initially bare Ir(111), after adsorbing 15.7 O per nm², 0.76 nm² cell by r²SCAN+rVV10 (remark: a rebuilt layer, which a real surface needn't reach; from a provisional projection) → ⟨ICOHP⟩ of intact Ir–Ir back bonds prior to surface modification (lifted surface Ir bearing 5 added O) -1.57 eV, mean ICOHP of unbroken backbonds to Ir after surface modification (lifted surface Ir bound to 5 of the added O atoms) -0.47 eV